DFT results

1. Li₂ErCuBr₆ [No. 5]: HSE06 (remark: 4f levels left out) calculated minimum direct band gap 4.45 eV, calculated band-gap energy (incl. SOC) 4.14 eV
2. YSnGe [Cmcm]: r2SCAN mean atomic volume 23.9 Å3/atom